First-principles data

Task: estimate the rev-vdW-DF2 result for CH₃CH(CH₃)OH* → CH₃CH(CH₃)O* + H* on Ir(111) with 2.5 Me-amd per nm² (1.61 nm² cell, Me-amd: N,N'-dimethylacetamidinate) (remark: this method missed its lab check on clean surfaces' barriers; it binds differently on the clean surface; the clean surface's cell may differ in width).
Answer: energy of the transition state less that on the clean surface, both relative to the gas 0.08 eV

Q: What does optB88-vdW//rev-vdW-DF2 give for the surface step MoCl₄* + Si* → MoCl₃* + SiCl* on an Mo(321) slab carrying 5.4 preadsorbed Si atoms per nm² (periodic surface cell of 1.11 square nanometres) (remark: the same calculation in rev-vdW-DF2 missed its lab check on clean surfaces' barriers)?
A: The energy of the transition state less that on the clean surface, both relative to the gas is 2.15 eV.

Q: What does optB88-vdW//rev-vdW-DF2 give for the reaction MoO2* → MoO* + O* on Si-terminated Mo3Si(110) precovered with 14.8 Si per nm² (1.35 nm² cell) (remark: the same calculation in rev-vdW-DF2 missed its lab check on clean surfaces' barriers; the layer has a lower arrangement that the search missed; the saddle has no imaginary mode on a rigid slab; the surface itself rearranges; a lower path, on which other bonds change too, may exist; the barrier may be too low, as DFT didn't follow the whole path)?
A: The energy of the transition state less that on the clean surface, both relative to the gas is -0.29 eV.

Q: What does rev-vdW-DF2 give for the reaction Zn(C2H5)2* → Zn(C2H5)* + C2H5* on Ru(0001) precovered with 3.1 Me-amd per nm² (1.59 nm² cell, Me-amd: N,N'-dimethylacetamidinate) (remark: this method missed its lab check on clean surfaces' barriers; the clean surface's cell may differ in width; the clean surface's value is doubtful)?
A: The energy of the transition state less that on the clean surface, both relative to the gas is 0.56 eV.

Task: estimate the rev-vdW-DF2 result for the reaction Rh(EtCp)(cod)* → Rh(cyclo[C(CHCH3)CHCHCHCH])(cod)* + H* on Rh(211) precovered with 7.9 O per nm² (1.78 nm² cell, cod: 1,5-cyclooctadiene) (remark: this method missed its lab check on clean surfaces' barriers; the barrier may be too high, as the path starts above the reactants' lowest state; the surface itself rearranges; the layer rearranges into a higher form than its reference, and a lower one may exist; it binds differently on the clean surface).
Answer: energy of the transition state less that on the clean surface, both relative to the gas 2.63 eV

Q: What does rev-vdW-DF2 give for the reaction Ti(C₆H₆)₂* → Ti(C₆H₆)* + C₆H₆* on Si-terminated C54-TiSi₂(111) precovered with 7.7 CH₃ per nm² (periodic surface cell of 1.82 square nanometres) (remark: this method missed its lab check on clean surfaces' barriers; the surface itself rearranges; it binds differently on the clean surface; the clean surface's value is doubtful)?
A: The energy of the transition state less that on the clean surface, both relative to the gas is 1.68 eV.

Q: What does optB88-vdW//rev-vdW-DF2 give for the reaction Cu(dmap)2* → Cu(dmap)* + dmap* on Al-terminated θ-CuAl2(001) precovered with 2.7 CH3CH(CH2)CH3 per nm² (1.83 nm² cell, dmap: 1-dimethylamino-2-propoxide) (remark: the same calculation in rev-vdW-DF2 missed its lab check on clean surfaces' barriers; the surface itself rearranges; the layer rearranges into a higher form than its reference, and a lower one may exist; the search may have missed a lower arrangement of the layer; it binds differently on the clean surface; the clean surface's value is doubtful)?
A: The energy of the transition state less that on the clean surface, both relative to the gas is 0.34 eV.

Q: What does RPBE//rev-vdW-DF2 give for SiH₃CH₃* → CH₃* + SiH₃* on Si-terminated NbSi₂(101̄2) with 7.8 CH₃O nm⁻² preadsorbed (periodic surface cell of 1.53 square nanometres) (remark: the surface itself rearranges; the layer rearranges into a higher form than its reference, and a lower one may exist; the clean surface was searched harder than the layer; only an estimate, as no saddle converged; it binds differently on the clean surface)?
A: The energy of the transition state less that on the clean surface, both relative to the gas is 2.46 eV.

Task: estimate the optB88-vdW//rev-vdW-DF2 result for Si₃H₈* → SiH₃SiHSiH₃* + H* over Ni-terminated δ-Ni₂Si(100) (axes b < a < c) in the presence of 13.4 Si per nm² (periodic surface cell of 1.05 square nanometres) (remark: the same calculation in rev-vdW-DF2 missed its lab check on clean surfaces' barriers; it binds differently on the clean surface).
Answer: energy of the transition state less that on the clean surface, both relative to the gas 2.60 eV

Q: What does r2SCAN+rVV10//rev-vdW-DF2 give for the reaction SiH2Cl2* → SiH2Cl* + Cl* on Si-terminated NiSi2(111) precovered with 8.7 Cl per nm² (1.15 nm² cell) (remark: the same calculation in rev-vdW-DF2 missed its lab check on clean surfaces' barriers; the barrier may be too high, as the path starts above the reactants' lowest state; the surface itself rearranges; the layer rearranges into a higher form than its reference, and a lower one may exist; it binds differently on the clean surface)?
A: The energy of the transition state less that on the clean surface, both relative to the gas is 2.79 eV.

Task: estimate the optB88-vdW//rev-vdW-DF2 result for the reaction AlH3(N(CH3)3)* → AlH2(N(CH3)3)* + H* on Al-terminated Al3Ta(110) precovered with 7.2 Cl per nm² (1.4 nm² cell) (remark: the same calculation in rev-vdW-DF2 missed its lab check on clean surfaces' barriers; the layer has a lower arrangement that the search missed; the surface itself rearranges; may include a further rebuilding of the surface; the clean surface's value is doubtful).
Answer: energy of the transition state less that on the clean surface, both relative to the gas -0.13 eV

Task: estimate the RPBE//rev-vdW-DF2 result for the splitting of surface-bound Si₃H₈ into adsorbed SiH₃SiH₂SiH₂ and one hydrogen adatom on the silicon-terminated (112) face of tetragonal MoSi₂ precovered with 8.1 chlorine atoms per square nanometer (periodic surface cell of 1.24 square nanometres) (remark: the layer has a lower arrangement that the search missed; the surface itself rearranges; the layer rearranges into a higher form than its reference, and a lower one may exist; may include a further rebuilding of the surface; it binds differently on the clean surface).
Answer: energy of the transition state less that on the clean surface, both relative to the gas 1.81 eV